formula	functional	remark	ΔE$_{diss}$(0 K) [eV]
the gas-phase dissociation InBr3(PMe3)⁺ (in loosely held pieces) → InBr3 + PMe3⁺	ωB97M-V//ωB97X-D3(BJ)	not checked against measurements	0.46
gas-phase dissociation BMeF2⁺ → BF2 + CH3⁺	ωB97M-V//ωB97X-D3(BJ)	not checked against measurements; a structure keeps a stray imaginary mode	2.77